Within r²SCAN, the Sc-Ni-Rh-Zn compound Sc4Ni2RhZn [R-3m, no. 166] is found to have a 3d orbital population per Sc atom (occupied states) of 1.9, an occupied Sc 3d band center relative to the Fermi level of -2.12 eV, a 3d orbital population per Ni atom (occupied states) of 8.9, an occupied Ni 3d band center relative to the Fermi level of -1.98 eV, a 4d orbital population per Rh atom (occupied states) of 8.4 and an occupied Rh 4d band center relative to the Fermi level of -2.95 eV.

the cesium erbium selenide CsErSe2 [R-3m, no. 166] was studied in r2SCAN+rVV10, where its energy separation between the two highest valence bands equals 0.00 eV.

Within r²SCAN, Zr12Co6Sn [Im-3] is found to have a theoretical density of 7.11 g/cc.

the francium chromium fluoride FrCrF6 [C2/m, no. 12] was studied in r2SCAN+U, where its μ0M equals 0.079 T.

Ti5VSb2 [P-4m2] was studied in r²SCAN, where its first-neighbor distance r(Ti–Ti) equals 2.55 angstrom, its nearest-neighbour Ti–V distance equals 2.61 angstrom and its nearest-neighbour Ti–Sb distance equals 2.88 angstrom.

Within r²SCAN, the cesium aluminum titanium oxide CsAlTiO4 [Imm2, no. 44] is found to have a volume of 18 Å^3/atom.

Within r2SCAN shifted to the HSE06 gap, the lithium erbium oxide LiErO2 [I41/amd, no. 141] (remark: 4f levels left out) is found to have a photon energy at which the direct absorption coefficient reaches 1 μm⁻¹ of 6.05 eV, a calculated absorption onset relative to the band gap of 0.09 eV, a photon energy at which the direct absorption coefficient reaches 10 μm⁻¹ of 6.89 eV, an α_dir(589 nm) of 0.00 per μm and an ideal solar cell efficiency for a 0.5 μm thick absorber with direct absorption only of 0.0 %.

Within r2SCAN+rVV10 shifted to the HSE06 gap, BaSiTe3 [P-1, no. 2] is found to have a zero-frequency electronic refractive index of 2.80, a clamped-ion dielectric permittivity ε(∞) of 7.82, a refractive index at 589 nm of 3.44, a double refraction at long wavelengths of 0.253, a birefringence (λ = 589 nm) of 0.719 and a photon energy at which the direct absorption coefficient reaches 1 μm⁻¹ of 1.76 eV.